Within PBEsol, Mo6PtCu [Pm-3] (remark: without LO-TO splitting) is found to have a highest Γ-point phonon frequency of 271 1/cm.
Within PET-OMAD-S (machine-learned potential), B4PBiSb2 [R3m] (remark: without LO-TO splitting) is found to have a highest Γ-point phonon frequency of 731 1/cm.
Within PBEsol, the Nb-Re compound Nb2Re3 [#12] (remark: without LO-TO splitting) is found to have a highest Γ-point phonon frequency of 255 1/cm.
aluminum monoxycarbide (Al2CO) [#166] ((11-20) plane strained biaxially by +3%, remaining dimensions unchanged) was studied in HSE06 (remark: without LO-TO splitting), where its highest Γ-point phonon frequency equals 732 1/cm.
Within r²SCAN, vanadium ruthenium phosphide (VRuP) [#216] (remark: without LO-TO splitting) is found to have a highest Γ-point phonon frequency of 318 1/cm.
the W-Mo-Rh compound WMoRh2 [#25] was studied in PBEsol (remark: without LO-TO splitting), where its highest Γ-point phonon frequency equals 227 1/cm.
the Ir-Pt-Ni-Al compound Ir2PtNiAl2 [#99] (in the Co2PtNiAl2 lattice) was studied in HSE06 (remark: without LO-TO splitting), where its highest Γ-point phonon frequency equals 449 1/cm.
Within Stillinger-Weber (force field), Cd3Zn2SeTe4 [#119] (remark: without LO-TO splitting) is found to have a highest Γ-point phonon frequency of 294 1/cm.